Simulation summary

| Compound | Symmetry | Case | Method | Remark | Result |
|---|---|---|---|---|---|
| fcc Co (111) surface | - | 8.1 Å film | DFT (PBE) | - | avg. NN distance r_NN 2.436 Å; distance between the top and bottom atomic planes of the slab 6.022 Å; minimum interatomic distance 2.436 Å |
| GaLi₂PTe | - | thin film exposing the (110) face, about 10 Å thick (on the ordered crystal's own axes), with Ag for the outermost Li | DFT (PBEsol) | - | avg. NN distance r_NN 2.522 Å; vertical height h between the lowest and highest atoms 7.894 Å; distance from a substituted site to the nearest host atom in the film 2.431 Å |
| Cl₃GeRb (100) surface | P2₁/m | 21.9 Å film | DFT (PBEsol) | - | avg. NN distance r_NN 2.522 Å; distance between the top and bottom atomic planes of the slab 20.20 Å; minimum interatomic distance 2.309 Å |
| hexagonal CrSi₂ (0001) surface | - | 10.6 Å film | DFT (PBE) | doubtful | avg. NN distance r_NN 2.407 Å; distance between the top and bottom atomic planes of the slab 8.584 Å; minimum interatomic distance 2.339 Å |
| AuMg₃ | - | thin film exposing the (0001) face, about 8 Å thick, with Al for the outermost Mg | DFT (PBE) | - | avg. NN distance r_NN 2.737 Å; vertical height h between the lowest and highest atoms 6.514 Å; distance from a substituted site to the nearest host atom in the film 2.752 Å |
| Al₂AsSb (112̄0) surface | R3m | 10.4 Å film | DFT-LDA | - | avg. NN distance r_NN 2.478 Å; distance between the top and bottom atomic planes of the slab 9.131 Å; minimum interatomic distance 2.406 Å |
| wurtzite GaP | P63mc | (11-20) surface, 7.8 Å film | DFT (PBE) | - | avg. NN distance r_NN 2.343 Å; distance between the top and bottom atomic planes of the slab 6.187 Å; minimum interatomic distance 2.320 Å |
| GeMgO₃ (100) surface | C2/m | 21.3 Å film | DFT (PBEsol) | - | avg. NN distance r_NN 1.874 Å; distance between the top and bottom atomic planes of the slab 20.23 Å; minimum interatomic distance 1.756 Å |
| In2S3 | R-3m | sheet, 3 layers | r2SCAN+D3(BJ) | - | avg. NN distance r_NN 2.572 Å; vertical height h between the lowest and highest atoms 23.96 Å; average interlayer spacing 8.975 Å |
| hcp Ag (0001) surface | P6₃/mmc | 14.1 Å film | DFT (PBEsol) | - | avg. NN distance r_NN 2.849 Å; distance between the top and bottom atomic planes of the slab 11.79 Å; minimum interatomic distance 2.849 Å |
| chalcopyrite AgGaS2 | I-42d | (110) surface, 10.0 Å film | DFT (PBEsol) | - | avg. NN distance r_NN 2.300 Å; distance between the top and bottom atomic planes of the slab 9.056 Å; minimum interatomic distance 2.168 Å |
| Br₂GeI₂Pb | P2/m | 2D sheet, 1 layer | rVV10 | - | avg. NN distance r_NN 2.989 Å; vertical height h between the lowest and highest atoms 3.970 Å; cell parameter a 4.298 Å; b-axis lattice constant 7.539 Å |
| N₂TiZr (112̄0) surface | P6̄m2 | 7.7 Å film | DFT (PBE) | - | avg. NN distance r_NN 2.081 Å; distance between the top and bottom atomic planes of the slab 6.237 Å; minimum interatomic distance 1.974 Å |
| O₄SiZr | - | thin film exposing the (001) face, about 13 Å thick, with Se for the outermost O | DFT (PBEsol) | - | avg. NN distance r_NN 1.817 Å; vertical height h between the lowest and highest atoms 13.98 Å; distance from a substituted site to the nearest host atom in the film 2.259 Å |
| Ni | - | thin film exposing the (111) face, about 12 Å thick, with Fe for the outermost Ni | DFT (PBE) | - | avg. NN distance r_NN 2.487 Å; vertical height h between the lowest and highest atoms 10.23 Å; distance from a substituted site to the nearest host atom in the film 2.493 Å |
| MoNbSi₄ (100) surface | Cmmm | 6.9 Å film | DFT (PBE) | - | avg. NN distance r_NN 2.587 Å; distance between the top and bottom atomic planes of the slab 4.659 Å; minimum interatomic distance 2.527 Å |
| GeN₂OSi (001) surface | P2₁ | 14.4 Å film | DFT (PBEsol) | - | avg. NN distance r_NN 1.700 Å; distance between the top and bottom atomic planes of the slab 12.78 Å; minimum interatomic distance 1.636 Å |
| WMo2 | C2/m | (010) surface, 6.6 Å film | DFT (PBEsol) | - | avg. NN distance r_NN 2.652 Å; distance between the top and bottom atomic planes of the slab 4.301 Å; minimum interatomic distance 2.647 Å |
| Ga₃InSe₄ | P2₁/m | 2D sheet, 2 layers | r2SCAN+D3(BJ) | - | avg. NN distance r_NN 2.473 Å; vertical height h between the lowest and highest atoms 13.25 Å; average interlayer spacing 8.143 Å |
| N₂SiZn (112̄0) surface | P3m1 | 7.6 Å film | r2SCAN meta-GGA | - | avg. NN distance r_NN 1.760 Å; distance between the top and bottom atomic planes of the slab 6.659 Å; minimum interatomic distance 1.626 Å |
| I₂La₂Te | R3̄m | 2D sheet, 2 layers | PBE+D3(BJ) | - | avg. NN distance r_NN 3.194 Å; vertical height h between the lowest and highest atoms 18.55 Å; average interlayer spacing 10.88 Å |
| AlAsGa₂P₂ (112̄0) surface | P3m1 | 5.9 Å film | DFT (PBE) | - | avg. NN distance r_NN 2.380 Å; distance between the top and bottom atomic planes of the slab 4.588 Å; minimum interatomic distance 2.337 Å |
| PbSeSnTe (112̄0) surface | R3m | 4.5 Å film | DFT (PBE) | - | avg. NN distance r_NN 2.845 Å; distance between the top and bottom atomic planes of the slab 2.236 Å; minimum interatomic distance 2.763 Å |
| AsGaPTl (112̄0) surface | P3m1 | 4.1 Å film | DFT (PBEsol) | - | avg. NN distance r_NN 2.394 Å; distance between the top and bottom atomic planes of the slab 2.944 Å; minimum interatomic distance 2.299 Å |